First-principles data

- C2H10N12O in No. 2: r²SCAN+rVV10 mean electron mass 7.00 electron masses
- KY2AgS4 in Cmcm: r²SCAN mean electron mass 0.82 electron masses
- CrH2P3O10·2H2O in No. 13: r²SCAN+U+rVV10 mean electron mass 22.00 electron masses
- SrSc2F8 in No. 12: r²SCAN mean electron mass 5.30 electron masses
- Ba5P4 in Cmce: HSE06 + spin-orbit coupling mean electron mass 2.00 electron masses
- Na2MgCuH5 in No. 36: r²SCAN mean electron mass 1.60 electron masses
- Rb2CaSi4O10 in No. 2: r²SCAN mean electron mass 0.51 electron masses
- K2NaIBr6 in No. 2: r²SCAN+rVV10 mean electron mass 2.20 electron masses
- MnAl2Se3S in No. 1: r²SCAN mean electron mass 2.40 electron masses
- K2HfS3 in No. 63: r²SCAN+rVV10 mean electron mass 0.68 electron masses
- silver trifluoride in No. 62: r²SCAN mean electron mass 0.97 electron masses
- C9H10O4 in No. 4: r²SCAN+rVV10 mean electron mass 7.30 electron masses